Simulation summary

r²SCAN+U predicts that CuTi2O5 in C2/c has a volumetric mass density of 4.68 g/cm^3 and a ΔE vs. competing phases of 57 meV/atom.
r²SCAN gives BaS$_{4}$O$_{13}$ in C2/c, No. 15 a compression modulus of 22 GPa.
the study of adsorption in HSE06 (starting from r²SCAN's structures) gives a (001)-oriented surface of RbFeF$_{4}$ (rubidium tetrafluoroferrate(III)) in P4/mmm, No. 123 a HSE06 adsorption energy of CO of -0.07 eV.
RPBE predicts that a (10-11)-oriented surface of ThCu$_{2}$ in P6/mmm, No. 191 has an E$_{ad}$ of O using RPBE of -2.375 eV, an OOH adsorption energy (RPBE) of 1.82 eV and a ΔE_O* − ΔE_OOH* from RPBE of -4.19 eV.
r²SCAN gives BeCdSn$_{2}$As$_{4}$ in I-4, No. 82 a volumetric mass density of 5.44 g/cm^3, a ΔE vs. competing phases of 23 meV/atom and an atomisation energy per atom of 3.06 eV/atom.
PBEsol gives TaOs$_{2}$ in I4$_{1}$/amd, No. 141 a compression modulus of 335 GPa.
r²SCAN+D4 gives Sb$_{2}$Se in P-3m1, No. 164 a shear modulus of 21 GPa and a modulus of elasticity of 52 GPa.
r²SCAN gives a (211)-oriented surface of OsGe$_{32}$Si$_{31}$ in P-43m, No. 215 a specific surface energy of 1.31 J m⁻².
r²SCAN predicts that Fe$_{6}$Ga$_{2}$N in P4/mmm, No. 123 has a magnetic moment of 0.62 μB/atom.
HSE06 gives La$_{3}$YO$_{6}$ in R-3, No. 148 a theoretical bandgap energy of 5.39 eV.
r²SCAN+rVV10 predicts that a (011)-oriented surface of Pb$_{3}$WO$_{6}$ in P2$_{1}$/c, No. 14 has an EA (semi-local DFT) of 3.12 eV and a VBM depth below vacuum (semi-local functional) of 5.70 eV.
r²SCAN gives YGaN2 in Pmc21 a magnetic moment of 0.00 μB/atom.
r²SCAN predicts that CeIrAsN in P4/nmm, No. 129 has a volumetric mass density of 10.15 g/cm^3, a ΔE vs. competing phases of -60 meV/atom, an atomisation energy per atom of 5.85 eV/atom and an electronic DOS g(E$_{F}$) of 0.55 per eV per atom.
r²SCAN predicts that a (10-10)-oriented surface of YPt$_{2}$Sn in P6$_{3}$/mmc, No. 194 has a specific surface energy of 1.43 J m⁻².
r²SCAN gives the (301) surface of Dy2MgSi2 in P4/mbm a specific surface energy of 1.45 J m⁻².
r²SCAN predicts that the (221) surface of MgHf3N in Pm-3m has a WF of 3.80 eV.
r²SCAN predicts that Ru$_{63}$Sn in Fmm2, No. 42 (element: Sn) has a maximum isomer shift difference Δδ between ¹¹⁹Sn sites of 0.00 mm/s and a ¹¹⁹Sn quadrupole splitting of 0.21 mm/s.
r²SCAN predicts that In$_{4}$GeS$_{4}$ in Pa-3, No. 205 has a separation between the STH level and the top of the valence band of 0.42 eV and an E$_{ST}$(h⁺) of 0.01 eV.
PBEsol gives a (20-21)-oriented surface of hexagonal palladium silicide a specific surface energy of 1.69 J m⁻².
r²SCAN+U+rVV10 gives a (311)-oriented surface of MgCr$_{2}$O$_{4}$ (magnesium chromite) in Fd-3m, No. 227 a specific surface energy of 2.29 J m⁻².
r²SCAN gives Zr7Ta8CuC16 in P-1 a cell volume per atom of 11.9 Å³/atom.
r²SCAN predicts that Rb3LaSb2O6 in P-3m1 has a cell volume per atom of 21.4 Å³/atom.
PBEsol predicts that ZnTi4N3 in P63/mmc has a formation energy from the elements of -1.54 eV/atom.
G₀W₀@r²SCAN (with r²SCAN's spin-orbit coupling added) predicts that CaHgO$_{2}$ in R-3m, No. 166 has a theoretical minimum direct band gap (G0W0+SOC) of 4.79 eV and a theoretical direct QP gap minus fundamental QP gap (G_0W_0, SOC included) of 0.48 eV.